{"formula": "L12 Cu3Pd", "case": "point defect Re_Pd, 1/8 substitution", "xc": "r²SCAN", "density of states N(E) averaged over approximately EF ± 0.4 eV [states/eV per atom]": 0.467}
{"formula": "CsRb2Ag3As2", "sg": "R-3m", "xc": "PBEsol", "cell volume per atom [Å^3/atom]": 29.6}
{"formula": "(001) Al3Ga2Zr surface", "sg": "C2/c", "case": "15.6 Å thick layer", "xc": "HSE12s", "electron work function [eV]": 4.04}
{"formula": "AsSc2Te", "sg": "P6_3/mmc", "case": "neutral point defect As_i, 32-atom simulation cell, with respect to the elemental phases", "xc": "LDA", "remark": "doubtful: it includes the strain energy of another functional's geometry", "energy of formation [eV]": 2.85}